In substituting for Mg in MgZnO2 in P3m1 (under -1.5% of biaxial strain in the (0001) plane, 1 in 9) was studied in GGA-PBEsol, where its substitution energy E<sub>sub</sub> equals 3.64 eV.
W substituting for Re in ThReB4 in Cmmm (1 in 4) was studied in r²SCAN, where its substitution energy E<sub>sub</sub> equals 0.30 eV.
Within r2SCAN+SOC, a substitutional silicon impurity at the aluminum site in orthorhombic Al1 As1 Ga3 P2 Sb1 in Aem2, #39 (1 in 4) (remark: doubtful: it includes the strain energy of another functional's geometry) is found to have a substitution energy E<sub>sub</sub> of 2.06 eV.
Cl substituting for Se (site 2 of 3) in Ga4TeSe3 in P3m1 (1 in 12) was studied in PBE+D3(BJ) (remark: doubtful), where its substitution energy E<sub>sub</sub> equals 0.47 eV.
A substitutional silver impurity at the copper site (12-fold site) in tetragonal Cu2 Sb1 in P4/nmm, #129 (under -1.5% of biaxial strain in the (001) plane, 1 in 16) was studied in PBE+D3(BJ) (remark: doubtful: it includes the strain energy of another functional's geometry), where its substitution energy E<sub>sub</sub> equals 0.42 eV.
Within GGA-PBE, a substitutional arsenic impurity at the germanium site (next to 1 Ge and 3 Si) in hexagonal Ge3 Si1 in P6<sub>3</sub>mc, #186 (under -1.6% of biaxial strain in the (0001) plane, 1 in 24) (remark: doubtful: it includes the strain energy of another functional's geometry) is found to have a substitution energy E<sub>sub</sub> of 0.55 eV.
Within SevenNet-0 (machine-learned potential), a substitutional selenium impurity at the arsenic site in CuAu-ordered GaAlAs<sub>2</sub> (1 in 16) is found to have a substitution energy E<sub>sub</sub> of -0.38 eV.
Within PET-MAD-S 1.6 (machine-learned potential), Cd substituting for Ag in AgAl3 in C2/m (1 in 9) is found to have a substitution energy E<sub>sub</sub> of 0.33 eV.